BaLi2AsH in Cmcm; r²SCAN; electron DOS mass m_de 0.49 m0; N_c at 300 K 8.6e+18 per cm³; energy offset of the second conduction band from the first 0.34 eV; m_h* 0.44 m0; m_dh* 0.74 m0; N_V (300 K) 1.6e+19 per cm³
Cu2Rh2LaB in Cmm2; r²SCAN; interband contribution to ε_2 at 0.5 eV 65; interband contribution to ε_2 at 0.75 eV 49; interband contribution to ε_2 at 1 eV 45; interband contribution to ε_2 at 1.25 eV 29; interband contribution to ε_2 at 1.5 eV 21; interband contribution to ε_2 at 2 eV 18